First-principles data

Calculations on In incorporated on the Pd sublattice in TiPd2 (I4/mmm) (1/18 substitution) with r²SCAN yield a unit-cell parameter a of 3.269 Å, a c of 8.664 Å, an average distance from the impurity site to the 14 nearest atoms of 2.923 Å and a change in average atomic volume of 1.365 %.
Calculations on TiMnS4 (P2/m) with LDA yield a density of electronic states g(E) within roughly 0.4 eV on either side of the Fermi level of 0.371 states/eV per atom, a near-EF spin polarization of -19.66 % and a maximum site-projected spin moment of 2.661 Bohr magnetons.
With HSE12s, we obtain for a neutral Te vacancy defect (site 1 of 2) in ScInTe2 (R3m) (28-atom supercell) (remark: doubtful: the average over energy may be far from the value at the Fermi level itself, and can even change the other way) a density of electronic states g(E) within roughly 0.4 eV on either side of the Fermi level of 0.117 states/eV per atom.
With HSE06, we obtain for the (11-20) surface of CdZn4S2Te3 (R3m) (8.3 Å film) a VBM depth below vacuum of 6.0 eV.
Calculations on FrCdI3 (C2/m) with HSE06 yield a computed band-gap energy of 3.8 eV.
Calculations on the (101) surface of Ta3Mo2Rh (P4/mmm) (9.1 Å film) with r²SCAN yield a work function Φ of 3.6 eV.
With optPBE-vdW, we obtain for As substituting for Te in Ag2ZnSnS3Te (P1) (1 in 4) (remark: doubtful: the moment doesn't fit the electron count, so bands are partly filled on this k-mesh) a computed energy gap between occupied and unoccupied states of 0.000 eV.
With PBEsol, we obtain for neutral O in an interstitial position in NbCo4Ag (F-43m) (pure-element reservoirs, 24-atom supercell) an energy of formation of -0.5 eV.
Calculations on Hf substituting for Zr in ZrTa3Nb4 (P4/mmm) (1 in 4) with MACE-MPA-0 (machine-learned potential) yield a substitutional energy of -0.1 eV.
Calculations on Pb incorporated on the Nb sublattice in NbRh (P4/mmm) (1/16 substitution) with mBEEF yield a density of electronic states g(E) within roughly 0.4 eV on either side of the Fermi level of 0.784 states/eV per atom.
With r²SCAN, we obtain for Sc substituting for Y in YCu4 (Fmmm) (1 in 6) a unit-cell parameter a of 4.461 Å, a unit cell dimension b of 8.189 Å, a c of 8.213 Å, an average distance from the impurity site to the 16 nearest atoms of 2.923 Å and a change in average atomic volume of -1.371 %.
Calculations on CrIr3 (Pm-3m) with PBEsol yield a net spin moment of 0.3 μB/atom.
Calculations on Si8Ge3Sn5 (P1) with HSE06 yield a computed largest gap near EF of 0.631 eV and a computed energy gap between occupied and unoccupied states of 0.631 eV.
Calculations on MgGaAlO4 (Imma) with PBEsol yield a direction-averaged optical dielectric constant of 3.384 and a long-wavelength index of refraction (isotropic average) of 1.840.
With PET-OMat-S (machine-learned potential), we obtain for SrCaMgP2 (Cmc21) a formation energy of -1.1 eV per atom.
Calculations on TiCo2Al5 (I4/mmm) with HSE12s yield a density of electronic states g(E) within roughly 0.4 eV on either side of the Fermi level of 0.242 states/eV per atom.
With LDA, we obtain for a nanosheet of Mg2VBr6 (C2/m) (2-layer-thick film) (remark: doubtful: differences from other cells or methods may come from unequal k-meshes, smearings or other settings) a conduction-band effective mass of 1.77 m₀.
With r²SCAN+SOC, we obtain for the (100) face of ScHfSn (P4/nmm) (8.4-Å-thick slab) a work function Φ of 3.8 eV.
With HSE06, we obtain for FeNiTi2O6 (R3) a net spin moment of 0.6 μB/atom.
Calculations on Li incorporated on the Au sublattice in Y3Au2Al7 (R-3m) (x_Li = 16.7%) with PBEsol yield a density of electronic states g(E) within roughly 0.4 eV on either side of the Fermi level of 0.375 states/eV per atom.
Calculations on the (110) surface of Ir3Se2Te4 (C2/m) (7.7 Å film) with N12 yield a work function Φ of 4.7 eV.
Calculations on YNbSi (P4/nmm) with PBEsol (remark: without LO-TO splitting) yield a maximum zone-center phonon frequency (no LO-TO splitting) of 319 cm^-1.
Calculations on the neutral As self-interstitial in Sc3AsS2 (Immm) (pure-element reservoirs, 30-atom supercell) with PBEsol yield an energy of formation of 3.9 eV.
Calculations on a neutral Zn vacancy defect (site 2 of 5) in MgZn5O6 (Pm) (24-atom supercell) with mBJ yield a M_tot per cell of 2 Bohr magnetons and a maximum site-projected spin moment of 0.580 Bohr magnetons.